Within transition-state theory on r²SCAN+rVV10, the reaction [C4H10O2Si]H* + Hf(NMe2)4 → [C4H10O2Si]Hf(NMe2)3* + HNMe2 (Hf(NMe2)4 = tetrakis(dimethylamido)hafnium) at a full inhibitor layer of butyltrihydroxysilane (bound by Si(nBu)(OH)3 + H* → SiC4H11O2* + H2O; 2.8 per nm²) on amorphous SiO$_2$ with 4.1×10¹⁴ OH/cm² (1.45 nm² cell, gas at 10 Pa) (remark: not checked against measurements; an upper limit; one patch of a glass that a learned potential made; the slab has a lower form; with estimated vibrations) is found to have an E$_A$ (Arrhenius) for volatile product desorption at 250 °C of 0.61 eV, a log10 of the pre-exponential factor for product desorption in s⁻¹ at 250 °C of 16.8, a decadic logarithm of the rate constant for release of the gaseous product from the surface in s⁻¹ at 250 °C of 11.0 and a log10 γ (γ = reaction probability per collision) at 250 °C of 0.0.
A defect pair of oxygen-site nitrogen and a missing oxygen atom in monoclinic gallium sesquioxide (charge +1, on the Ga site with 4 O at 1.84 to 1.87 Å, the O site with 4 Ga at 1.87 to 2.08 Å and the O site with 4 Ga at 1.87 to 2.08 Å) was studied in DFT (r2SCAN), where its QTAIM charge of a single Ga atom 2.2 Å away from the defect centre equals 1.88 e, its QTAIM charge of a single O atom 2.3 Å away from the defect centre equals -1.29 e, its QTAIM charge of a single Ga atom 2.5 Å away from the defect centre equals 1.87 e, its QTAIM charge of a single O atom 2.5 Å away from the defect centre equals -1.29 e, its QTAIM charge of a single Ga atom 2.6 Å away from the defect centre equals 1.87 e and its QTAIM charge of a single O atom 2.6 Å away from the defect centre equals -1.27 e.
fully lithiated graphite (C$_6$Li) was studied in DFT (PBEsol) (remark: not checked against measurements), where its a-axis ρ₀λ figure of merit in the constant-mean-free-path approximation equals 9.47 ×10⁻¹⁶ Ω m², its resistivity–mean free path product for transport along c, constant-λ approximation equals 37.7 ×10⁻¹⁶ Ω m² and its directionally averaged resistivity–mean free path product, constant-λ approximation equals 12.6 ×10⁻¹⁶ Ω m².
the aqueous conversion of [CoF5(H2O)]²⁻ (octahedral, singlet) to [CoF5(H2O)]²⁻ (octahedral, quintet) was studied in LC-ωPBE-D3(BJ)/SMD//B3LYP-D4 with no outer waters (remark: not checked against measurements; a species may have a lower form), where its ΔG°(25 °C) equals -21.9 kJ mol⁻¹.
Acetic acid adsorbed on β-Si$_3$N$_4$(0001) surface with OH and NH densities of 6.0 and 6.0 nm⁻², respectively (1.50 nm² cell) was studied in r²SCAN+rVV10 (remark: the slab has a lower form), where its dipole moment change per cell upon adsorption (positive end outward = positive) equals 0.49 e Å, its ΔE$_{ZPE}$ of adsorption equals 0.04 eV and its harmonic ΔS of adsorption at 250 °C and 1 bar equals -161 J/(mol K).
S trapped at a vacancy of Al in CuAl2 [I4/mcm] (S next to 4 Al and 2 Cu, including the vacancy's formation, S taken from S2 gas, removed Al referred to the pure element) was studied in r²SCAN+rVV10 on rescaled r²SCAN geometries (remark: not checked against measurements), where its dissolution energy neglecting zero-point vibrations equals -0.29 eV and its ZPE-corrected solution energy (ZPE from r2SCAN) equals -0.27 eV.
An O atom (neighbours Ga at 1.89 Å (which has 4 O), In at 2.06 Å (5 O), In at 2.07 Å (5 O); 2.47 Å from the defect) at interstitial H (charge -1; as H on metal; nearest metals Ga at 1.8 Å, Zn at 1.8 Å, Zn at 2.0 Å, Ga at 2.7 Å and In at 3.5 Å) in InGaZnO$_4$ (amorphous, quench rate = 270 K/ps) was studied in r²SCAN ΔSCF (remark: not checked against measurements; a learned potential made the glass; usually not the lowest form at this charge; without the cell's charged background, about 0.2 eV higher per unit of positive charge), where its O 1s binding energy relative to the average for oxygen in the defect-free film equals -0.14 eV.
Within r²SCAN+rVV10, ML SnSe (structure type: SnS) (at -4% biaxial strain, relaxed from a polar start) (remark: not checked against measurements) is found to have a minimum Sn–Se distance for 5-fold coordinated Sn of 2.70 Å and a longest Sn–Se contact around Sn in 5-fold coordination of 3.17 Å.
Within r²SCAN ΔSCF on r²SCAN+rVV10 geometries, a C atom (in C2H3O2; bonded to 2 O and C) of reacted acetic acid (split into C2H3O2 (on Hf) and H (on O)) on bare ($\bar{1}$11) surface of monoclinic HfO$_2$ (coverage 0.76 per nm²) (remark: not checked against measurements; other products may be lower) is found to have an initial-state contribution to the C 1s core-level shift relative to C bonded to 2 O and C in gas-phase AcOH of 0.74 eV.
Vacancy-mediated silicon diffusion on the indium sublattice in indium monophosphide (path: the lowest for long-range travel, charge -2) was studied in DFT (r2SCAN), where its activation energy for migration equals 2.95 eV.
An O atom (bonded to 3 In and 1 Ga at 1.82 to 2.48 Å) in amorphous In-Ga oxide (In:Ga = 3:1) (defect-free, quenched sample 4) was studied in r²SCAN with semicore states (remark: such values missed their lab check; a learned potential made the glass), where its C_Q(¹⁷O) equals -3.41 MHz.
Within r²SCAN+rVV10, a short-circuited RuO$_2$(101)/GaN(0001)/RuO$_2$(101) capacitor with a wurtzite film and O-terminated electrodes (8 cation planes thick, rutile RuO2 strained to fit the film, single domain) (remark: not checked against measurements) is found to have a min. principal electrode strain for lattice matching to the film (tensile > 0) of -5.2 % and a principal strain ε$_{max}$ of the electrode constrained to the film lattice (negative if compressive) of 1.1 %.